Calculated properties

hybrid DFT (HSE06) run on zincite (ZnO), substitutional chromium on the zinc site (CrZn), charge +1, 3 unpaired electrons finished: on-site spring constant k_min of chromium in the most compliant direction = 17.0 eV/Å², intermediate principal on-site spring constant k_mid of chromium = 17.5 eV/Å², on-site force constant of Cr along the stiffest direction = 23.0 eV/Å²